Formula & Case & Method & Remark & Result \\
\hline
an O vacancy with added 2 H near the interface of amorphous SiO2 on amorphous InGaZnO4 (model 2) & 1.7 Å into the amorphous SiO2 from interface 1 & TASK & one site in one model; the passivant doesn't stay bonded at the defect; includes a wider rearrangement of the stack; an unsure charge correction; its depth differs with its charge; the same calculation in HSE06 missed its lab check & (+4/0) charge transition level above the a-InGaZnO$_{4}$ VBM 1.51 eV \\
In on Al's site near the interface of amorphous Al2O3 on amorphous InGaZnO4 & 0.2 Å into the amorphous InGaZnO4 from interface 1, at a site bonded to 5 O & HSE06 & one site in one model; this method missed its lab check & (+2/0) charge transition level above the a-InGaZnO$_{4}$ VBM 1.31 eV; E$_{C}$ − E$_{t}$ (+2/0, a-InGaZnO$_{4}$) 1.31 eV; (+2/0) charge transition level above the a-Al$_{2}$O$_{3}$ VBM 0.93 eV; E$_{C}$ − E$_{t}$ (+2/0, a-Al$_{2}$O$_{3}$) 4.51 eV \\